Calculations on CuTe2I [P21/c] with r²SCAN+rVV10 yield a ΔHf of -0.1 eV atom⁻¹.
With r²SCAN+rVV10, we obtain for HfAl2Ge [I-4m2] a ΔHf of -0.4 eV atom⁻¹.
With DFT-r2SCAN, we obtain for Cu₅Au₆ [Immm] a ΔHf of 0.0 eV atom⁻¹.
Calculations on YMg₃Ga₂ [Immm] with DFT-r2SCAN yield a ΔHf of -0.3 eV atom⁻¹.
With optB86b-vdW, we obtain for Na2HgTe2 [Ibam] a ΔHf of -0.6 eV atom⁻¹.
Calculations on Rb₄LaSb₃O₈ [P3̄m1] (spin-restricted) with DFT-r2SCAN yield a ΔHf of -2.0 eV atom⁻¹.
With DFT-r2SCAN, we obtain for Ba₄Dy₂Cu₆NiO₁₅ [Cmmm] a ΔHf of -2.0 eV atom⁻¹.
With DFT-r2SCAN, we obtain for epsilon-Ag₃Sn [Pmmn] a ΔHf of 0.0 eV atom⁻¹. Experiment gives Ag3Sn (Pmmn) a formation enthalpy of -16.8 kJ/mol (298 K).
Calculations on Rb₂U₂O₇ [P2₁/c] with DFT-r2SCAN yield a ΔHf of -3.1 eV atom⁻¹. As measured, Rb2U2O7 (phase not stated) has a formation enthalpy of -3232 kJ/mol (298.15 K, solution calorimetry).
With HSEsol, we obtain for Ti3GeO8 [Immm] a ΔHf of -2.9 eV atom⁻¹.
Calculations on La₄Au₂O [Cmce] with r²SCAN+rVV10 yield a ΔHf of -1.4 eV atom⁻¹.
Calculations on ZnSbO3 [R3] with r²SCAN+rVV10 yield a ΔHf of -1.5 eV atom⁻¹.
With r²SCAN+rVV10, we obtain for AgMgF₃ [Pnma] a ΔHf of -2.8 eV atom⁻¹.
With DFT-r2SCAN, we obtain for Lu2Mo3O12 [C2/c] a ΔHf of -2.7 eV atom⁻¹.
Calculations on Zr₂NiGa₈ [P4/mmm] with DFT-r2SCAN yield a ΔHf of -0.5 eV atom⁻¹.
With r²SCAN+rVV10, we obtain for YCuTe2 [P2/m] a ΔHf of -1.1 eV atom⁻¹.
Calculations on Cu4S3I [P3m1] with r²SCAN+rVV10 yield a ΔHf of -0.2 eV atom⁻¹.
With r²SCAN+rVV10, we obtain for In₂Se₅ [C2/m] a ΔHf of -0.4 eV atom⁻¹.
Calculations on Fe₁₄InSi [P4/mmm] with DFT-r2SCAN yield a ΔHf of 0.1 eV atom⁻¹.
With DFT-PBEsol, we obtain for Ca₇Au(O₂)₈ [P1] a ΔHf of -1.7 eV atom⁻¹.
Calculations on Hg₂In₂S [R3̄m] with r²SCAN+rVV10 yield a ΔHf of -0.3 eV atom⁻¹.
Calculations on Cs₂MnAs₂ [Ibam] with DFT-r2SCAN yield a ΔHf of -0.5 eV atom⁻¹.
With r²SCAN+D4, we obtain for HfNCl [R3̄m] a ΔHf of -2.2 eV atom⁻¹.
Calculations on CuV(PO₄)₂ [P2₁/m] with r²SCAN+U+rVV10 yield a ΔHf of -2.2 eV atom⁻¹.
With DFT-r2SCAN, we obtain for PdCu3Ga8 [Pm-3m] a ΔHf of -0.2 eV atom⁻¹.
With DFT-PBEsol, we obtain for Nb₃Te₄ [P6₃/m] a ΔHf of -0.5 eV atom⁻¹.
With DFT-r2SCAN, we obtain for Mg3Zn12SnS16 [I-43m] a ΔHf of -1.0 eV atom⁻¹.
With DFT-r2SCAN, we obtain for K₂ZnGeTe₄ [I4̄2m] a ΔHf of -0.7 eV atom⁻¹.
Calculations on Ca2CoGe2O7 [P-421m] with DFT-HSE06 yield a ΔHf of -2.2 eV atom⁻¹.
Calculations on Zr12Al12C4S [R3m] (no spin) with DFT-r2SCAN yield a ΔHf of -0.7 eV atom⁻¹.
Calculations on Y₁₀Tl₃Sb₃ [P6̄2m] with r²SCAN+rVV10 yield a ΔHf of -0.8 eV atom⁻¹.
Calculations on Sc₃TiO₆ [P2₁/m] with DFT-r2SCAN yield a ΔHf of -3.6 eV atom⁻¹.